Q: What does DFT (PBE) give for ordered CsBr₀.₂Cl₀.₈ (Cmm2)?
A: The mean atomic volume is 79 A^3/atom.